Computed values

Fe6Ga2B (space group P-62m) by r2SCAN meta-GGA => largest atomic moment 2.71 μB, magnetisation 1.68 T, size of the spin polarisation at Fermi level 71 %, lead of parallel spins over the best other order 42 meV per magnetic atom
SrVTeO6 (space group P-31c) by r2SCAN meta-GGA => largest atomic moment 0.77 μB, magnetisation 0.00 T, lead of parallel spins over the best other order -7 meV per magnetic atom
Sn7RuO16 (space group C2) by r2SCANh (remark: the magnetic order is undecided) => largest atomic moment 1.21 μB, magnetisation 0.08 T, lead of parallel spins over the best other order 0.0 meV per magnetic atom
LiNi3AlO5 (space group C2/m) by r2SCAN+U => largest atomic moment 1.68 μB, magnetisation 0.00 T, lead of parallel spins over the best other order -65 meV per magnetic atom
La2CoSb4 (space group P-4m2) by r2SCAN meta-GGA => largest atomic moment 1.67 μB, magnetisation 0.00 T, size of the spin polarisation at Fermi level 0.00 %, lead of parallel spins over the best other order -34 meV per magnetic atom
Mn2Sc2O7 (space group Fd-3m) by HSE06 hybrid DFT => largest atomic moment 2.63 μB, magnetisation 0.64 T, lead of parallel spins over the best other order 6 meV per magnetic atom
CuNi7Ta16O48 (space group P-1) by r2SCAN+U (remark: the magnetic order is undecided) => largest atomic moment 1.71 μB, magnetisation 0.01 T, lead of parallel spins over the best other order -3 meV per magnetic atom
triplite-type Co2(PO4)F (space group C2/c) by r2SCAN+U => largest atomic moment 2.63 μB, magnetisation 0.00 T, lead of parallel spins over the best other order -5 meV per magnetic atom
Nb2Cr4Si5 (space group Ibam) by r2SCAN meta-GGA => largest atomic moment 1.73 μB, magnetisation 0.00 T, size of the spin polarisation at Fermi level 0.00 %, lead of parallel spins over the best other order -4 meV per magnetic atom
Ti2VIn (space group Cmcm) by r2SCAN meta-GGA (remark: the magnetic order is undecided) => largest atomic moment 1.91 μB, magnetisation 0.00 T, size of the spin polarisation at Fermi level 0.00 %, lead of parallel spins over the best other order -3 meV per magnetic atom
Hf4CoN2 (space group Cmcm) by r2SCAN meta-GGA (remark: the magnetic order is undecided) => largest atomic moment 0.78 μB, magnetisation 0.00 T, size of the spin polarisation at Fermi level 0.00 %, lead of parallel spins over the best other order -1 meV per magnetic atom
Hf7NbO16 (space group P1) by r2SCAN meta-GGA (remark: the magnetic order is undecided) => largest atomic moment 0.47 μB, magnetisation 0.04 T, lead of parallel spins over the best other order 0.0 meV per magnetic atom
CeCoGe (space group P4/nmm) by DFT (PBEsol) => largest atomic moment 0.62 μB, magnetisation 0.26 T, size of the spin polarisation at Fermi level 89 %, lead of parallel spins over the best other order 5 meV per magnetic atom
Ba8Nb7O24 (space group P3m1) by r2SCAN meta-GGA (remark: the magnetic order is undecided) => largest atomic moment 0.10 μB, magnetisation 0.01 T, size of the spin polarisation at Fermi level 16 %
Y2FeAl3 (space group R-3m) by r2SCAN meta-GGA => largest atomic moment 2.86 μB, magnetisation 0.27 T, size of the spin polarisation at Fermi level 19 %, lead of parallel spins over the best other order 14 meV per magnetic atom
Sr2CeMnO6 (space group P21/c) by r2SCAN meta-GGA => largest atomic moment 2.53 μB, magnetisation 0.00 T, lead of parallel spins over the best other order -8 meV per magnetic atom
MnGeBr4 (space group C2/m) by r2SCAN+U+rVV10 => largest atomic moment 4.57 μB, magnetisation 0.00 T, lead of parallel spins over the best other order -1 meV per magnetic atom
LuCo3NiB (space group Cmmm) by r2SCAN+rVV10 => largest atomic moment 1.80 μB, magnetisation 0.00 T, size of the spin polarisation at Fermi level 0.00 %, lead of parallel spins over the best other order -11 meV per magnetic atom
Ca2La3Ge3 (space group P6_3/mcm) by r2SCAN meta-GGA => largest atomic moment 0.07 μB, magnetisation 0.00 T, size of the spin polarisation at Fermi level 0.00 %
CeRhZn2 (space group Cmcm) by r2SCAN meta-GGA (remark: the magnetic order is undecided) => largest atomic moment 0.37 μB, magnetisation 0.00 T, size of the spin polarisation at Fermi level 0.00 %, lead of parallel spins over the best other order -4 meV per magnetic atom
Mn2NbS6 (space group C2/m) by r2SCAN+rVV10 (remark: the magnetic order is undecided) => largest atomic moment 2.78 μB, magnetisation 0.36 T, size of the spin polarisation at Fermi level 74 %, lead of parallel spins over the best other order 1 meV per magnetic atom
LiNi2S2 (space group P-3m1) by r2SCAN meta-GGA (remark: the magnetic order is undecided) => largest atomic moment 0.55 μB, magnetisation 0.23 T, size of the spin polarisation at Fermi level 7 %, lead of parallel spins over the best other order 0.0 meV per magnetic atom
spinel tricobalt tetrasulfide by r2SCAN meta-GGA => largest atomic moment 2.00 μB, magnetisation 0.00 T, lead of parallel spins over the best other order -128 meV per magnetic atom
Ga7Rh8TiF48 (space group R-3) by r2SCAN0 (remark: the magnetic order is undecided) => largest atomic moment 0.71 μB, magnetisation 0.02 T